DFT results

SCAN+rVV10 run on (100)-oriented CaPtGe surface in Imm2, no. 44, 6.5 Å film finished: DOS within ~0.2 eV of EF = 0.435 states/eV per atom
DFT-PBEsol run on Sc2NiAl, (110) film, about 9 Å thick finished: DOS within ~0.2 eV of EF = 0.824 states/eV per atom
r²SCAN+SOC run on In3SbTe2 in Immm, (100) surface, 4.3 Å film (remark: doubtful) finished: DOS within ~0.2 eV of EF = 0.479 states/eV per atom
r²SCAN+rVV10 run on (110)-oriented V2Ni3 surface in Cmcm, no. 63, 8.3 Å film finished: DOS within ~0.2 eV of EF = 0.764 states/eV per atom, spin polarization around the Fermi energy = 28.74 %, largest local magnetic moment (spin contribution) = 1.397 μB
DFT (r2SCAN) run on (10-10)-oriented MgZn2-type UNi2 surface, 4.2 Å film finished: DOS within ~0.2 eV of EF = 1.252 states/eV per atom, spin polarization around the Fermi energy = 43.64 %, largest local magnetic moment (spin contribution) = 2.096 μB
SG4 run on (10-10)-oriented CaY2Cu6 surface in P6/mmm, no. 191, 12.5 Å film (remark: doubtful) finished: DOS within ~0.2 eV of EF = 0.629 states/eV per atom
MS-PBEl run on (11-20)-oriented BaAgZn2 surface in R-3m, no. 166, 6.7 Å film finished: DOS within ~0.2 eV of EF = 0.673 states/eV per atom
DFT (r2SCAN) run on (101)-oriented MoCo3Al2 surface in P4/mmm, no. 123, 5.2 Å film finished: DOS within ~0.2 eV of EF = 0.654 states/eV per atom